Calculated properties

revPBE+D3(BJ) run on Au2Cu2InSn3 intermetallic in P3m1 (remark: doubtful: it includes the strain energy of another functional's geometry) finished: energy of mixing from AuCuSn2 and AuCuIn2 in the P-3m1 structure = -11.63 meV/atom
LDA run on Au2Cu2In3Sn intermetallic in P3m1 (remark: doubtful: it includes the strain energy of another functional's geometry) finished: energy of mixing from AuCuSn2 and AuCuIn2 in the P-3m1 structure = -3.754 meV/atom